| Compound | System | Method | Remark | N 1s core-electron binding energy shift ΔCEBE referenced to defect-free bulk (initial-state model, mean of 2 atoms at a distance of 3.8 Å from the defect centre) [eV] |
|---|---|---|---|---|
| wurtzite AlN | O–Y complex (ON–YAl), q = +1 | DFT (r2SCAN) | such values missed their lab check | 0.46 |